Computed values

compound & system & functional & remark & result \\
\hline
perovskite SrZrO3 with 2 Nb for Zr and 1 Sr vacancy in 8 formula units & lowest arrangement found, stress-free, space group P1, pseudocubic axes a ≤ b ≤ c & PBEsol on r²SCAN+rVV10 geometries & not checked against measurements & average Born effective charge of Sr along the a axis 2.46 e; bb component of the Born effective charge tensor averaged over Sr sites 2.50 e; mean strontium Born dynamical charge along c 2.51 e; average Born effective charge of Zr along the a axis 6.23 e; bb component of the Born effective charge tensor averaged over Zr sites 6.14 e; mean zirconium Born dynamical charge along c 6.32 e \\
Ruddlesden-Popper Sr5Hf4O13 & stress-free, space group Cmc21, the ideal Ruddlesden-Popper cell's axes a ≤ b & PBEsol on r²SCAN+rVV10 geometries & not checked against measurements & average Born effective charge of Sr along the a axis 2.46 e; bb component of the Born effective charge tensor averaged over Sr sites 2.46 e; mean strontium Born dynamical charge along c 2.56 e; average Born effective charge of Hf along the a axis 5.68 e; bb component of the Born effective charge tensor averaged over Hf sites 5.68 e; mean hafnium Born dynamical charge along c 5.45 e \\
perovskite SrZrO$_{3}$:Zn,La (1 Zn_Zr + 2 La_Sr per 8 f.u.) & lowest arrangement found, stress-free, space group P1, pseudocubic axes a ≤ b ≤ c & PBEsol on r²SCAN+rVV10 geometries & not checked against measurements & average Born effective charge of Sr along the a axis 2.52 e; bb component of the Born effective charge tensor averaged over Sr sites 2.52 e; mean strontium Born dynamical charge along c 2.58 e; average Born effective charge of La along the a axis 3.85 e; bb component of the Born effective charge tensor averaged over La sites 4.34 e; mean lanthanum Born dynamical charge along c 4.01 e \\